[DFT-PBE] monoclinic NiSc5Si4 (C2/c): atomic volume = 18.1 Å³/atom